We ran r2SCAN+rVV10 with HSE06 band edges on a holmium atom occupying a praseodymium lattice site in CsPrS2 (R-3m) (in the growth limit that most favours this defect) and found that its formation energy with Fermi level in mid gap is 0.16 eV.
We ran r2SCAN with HSE06 band edges on a vacancy on the copper sublattice in Cu2CdSiTeSe3 (Cm) (in the growth limit that most favours this defect) and found that its formation energy with Fermi level in mid gap is 0.11 eV.
We ran r2SCAN with HSE06 band edges on a cerium atom occupying a palladium lattice site in Nb2Pd3Se8 (Pbam) (Wyckoff site 4g, x = 0.14, y = 0.28, z = 0, growth conditions minimizing the defect's E_form) (remark: further charges may be stable) and found that its formation energy with Fermi level in mid gap is 1.73 eV.
We ran r2SCAN with HSE06 band edges on a holmium atom occupying a zinc lattice site in ordered ZnSiAs0.5P1.5 (C2) (in the growth limit that most favours this defect) and found that its formation energy with Fermi level in mid gap is 2.47 eV.